At the r2SCAN molecular dynamics level, one impact of a neutral 50 eV Ar atom on free monolayer of h-BN (incident at 30° from the normal, on a line that passes 1.61 Å from B at the top and 0.39 Å from N at the top, slab at 0 K) (remark: not checked against measurements; one trajectory, not a mean) shows a N_broken, slab bonds still broken between remaining atoms after relaxing of 0.00.

According to PBEsol molecular dynamics, one impact of a neutral 4 eV Xe atom on clean (111) surface of platinum (incident at 45° from the normal, on a line that passes 0.89 Å from Pt at the top and 1.11 Å from Pt at the top, slab at 0 K) (remark: not checked against measurements; one trajectory, not a mean) has a number of target bonds broken and not re-formed of 0.00.

At the r2SCAN molecular dynamics level, one impact of a neutral 25 eV Ar atom on TMS-capped α-cristobalite SiO2(101) with 2.4 nm⁻² OSi(CH3)3 and 2.4 nm⁻² OH (incident along the normal, aimed at a point 0.1 Å from the highest Si atom, on a line that passes 0.87 Å from H 2.2 Å above the top and 1.28 Å from C 1.2 Å above the top, slab at 0 K) (remark: not checked against measurements; a longer run might end differently; one trajectory, not a mean) shows a N_broken, slab bonds still broken between remaining atoms after relaxing of 0.00 and a number of bonds formed in the slab between the remaining atoms after relaxation of 0.00.

According to r2SCAN molecular dynamics, one impact of a neutral 25 eV Cl atom on clean (111) surface of copper (incident along the normal, aimed at a point 0.1 Å from the highest Cu atom, on a line that passes 0.10 Å from Cu at the top and 1.36 Å from Cu 2.1 Å below the top, slab at 0 K) (remark: not checked against measurements; an atom too slow to escape was removed all the same; a longer run might end differently; one trajectory, not a mean) has a number of target bonds broken and not re-formed of 0.00.